Simulation summary

formula; space group; method; plasma frequency [eV]; rms Fermi velocity [×10⁵ m/s]; resistivity times mean free path [×10⁻¹⁶ Ω m²]; lowest plasma frequency [eV]; highest plasma frequency [eV]; resistivity times mean free path along best axis [×10⁻¹⁶ Ω m²]
Hf1 Pd1 Zn1 Zr1; P4mm; DFT (r2SCAN); 3.39; 3.45; 16.3; 3.05; 3.55; 15.2
Au2 Ca1 Sn3; C2/m; DFT (r2SCAN); 4.40; 6.97; 18.8; 3.56; 5.23; 13.7